Calculations on Er-doped antipolar orthorhombic Pbca ZrO2 with 6.25% Er on the cation sites and 1.56% charge-compensating O vacancies on the O sites (unstressed, disorder represented by a single Zr30Er2O63 quasirandom cell) with LDA (remark: not checked against measurements) yield a pseudocubic short-axis length of 5.001 angstrom, an intermediate axis length of the pseudocubic unit cell of 5.057 angstrom and a maximum pseudocubic lattice parameter of 5.219 angstrom.

With HSE06, we obtain for missing O atom with 2 H atoms added, near the boundary of monoclinic HfO2(001) on amorphous SiO2 (interface 2, 0.5 Å deep in the monoclinic HfO2) (remark: one site in one model; includes a wider rearrangement of the stack; a nearby site is lower; a lower state of another sort isn't counted; not checked against measurements) a binding energy (positive if bound) relative to 2 separate atoms of interstitial H 3.2 Å into the amorphous SiO2 (Fermi level at mid-gap of monoclinic HfO2) of -0.33 eV.

With optB88-vdW on rev-vdW-DF2 geometries, we obtain for an ordered monolayer of the thiol C6H6S (R-SH → RS* + ½ H2, R = phenyl) on unmodified tungsten (110) (surface density 4.72 molecules per nm², 2 in each cell) (remark: this kind of calculation missed its lab check; such changes were mostly too negative; noisy by about 0.05 eV) a ΔΦ of -1.97 eV.

With r2SCAN-D4//ωB97X-D3(BJ), we obtain for the gas-phase dissociative electron attachment e⁻ + Si(allyl)Me3 → Si(allyl)Me2 + CH3⁻ (remark: not checked against measurements) a 0 K thermochemical threshold energy of 3.60 eV.

With HISS, we obtain for O vacancy with 2 added H atoms near the amorphous Al2O3/amorphous SiO2 interface (0.6 angstroms inside the Al2O3 (amorphous) from interface 1) (remark: one site in one model; a metastable level in HSE06; includes a wider rearrangement of the stack; the same calculation in HSE06 missed its lab check) an Et − Ev (+2/+1), a-Al2O3 of 5.61 eV and an Et − Ev (+1/0), a-Al2O3 of 2.03 eV.

Calculations on wurtzite Al0.75Sc0.25N with Ga on 16.7% of the cation sites ((0001) film at -3% biaxial strain, one quasi-random Al28Sc12Ga8N48 cell) with LDA (remark: the same calculation in HSE06 missed its lab check) yield a calculated band-gap energy (counting any defect levels) of 3.5 eV.

Calculations on an O atom (bonded to 1 In and 2 Zn; to 2 In and 2 Zn without the defect; 3.02 Å from the defect) at interstitial H (charge -1; as H on metal; nearest metals Ga at 1.6 Å, Zn at 2.0 Å, Ga at 2.7 Å, Ga at 2.8 Å and Zn at 3.0 Å) in InGaZnO4 quenched into the amorphous state at 3 K ps⁻¹ with r²SCAN (remark: such values missed their lab check; a learned potential made the glass; usually not the lowest form at this charge) yield a ¹⁷O quadrupole coupling C_Q (eQV_zz/h) of 4.26 MHz and an asymmetry parameter η of the electric field gradient tensor of 0.58.

Calculations on Si-N bond breaking in silicon nitride (modeled by the cluster Si(OH)3-NH2) by H2O with assistance from F⁻ in aqueous solution (3 added explicit waters, c(etchant) = 1 mol/L, along the associative path) with PBE0-D3(BJ)/SMD//B3LYP-D4 (remark: this method missed its lab check) yield a G_rel of the reactant complex (RC) at 25 °C, with the infinitely separated reactants set to zero of 3.2 kJ mol⁻¹, a free energy of the Si–O bond-forming transition state TS1 relative to the isolated reactants at 25 °C of 51.1 kJ mol⁻¹, a free energy of the adduct intermediate relative to the isolated reactants at 25 °C of 46.1 kJ mol⁻¹, a Gibbs free energy of TS2 (Si–N bond cleavage with H transfer) relative to the separated reactants at 25 °C of 57.2 kJ mol⁻¹ and a ΔG of the product complex vs. separated reactants (25 °C) of -41.1 kJ mol⁻¹.

Calculations on the gas-phase dissociative electron attachment e⁻ + Ti(NMe2) → Ti + NMe2⁻ with r2SCAN-D4//ωB97X-D3(BJ) (remark: not checked against measurements; a ground state's spin is unsure) yield a 0 K thermochemical threshold energy of 3.07 eV.

Calculations on adsorbed CHCCHCO on Si-terminated CoSi2(111) with optB88-vdW//rev-vdW-DF2 (remark: the same calculation in rev-vdW-DF2 missed its lab check) yield an adsorbate binding energy (negative = attractive) of -3.02 eV and a formation energy (gas-phase references: CH4, H2O, H2) of 5.41 eV.

With ωB97X-D3(BJ), we obtain for gaseous Ni(MeCp)⁻ (triplet, anion of: (methylcyclopentadienyl)nickel) (remark: a ground state's spin is unsure) a zero-point vibrational energy (ZPVE) of 2.952 eV.

Calculations on substitutional Cu at the Si site 4.2 Å below the Si-terminated (011) surface of MnP-type RhSi (shortest axis b, longest axis c) with BEEF-vdW on rescaled rev-vdW-DF2 geometries (remark: the same calculation in rev-vdW-DF2 missed its lab check on pure metals) yield a substitution energy of Cu for Si relative to bulk Cu and bulk Si of 2.32 eV.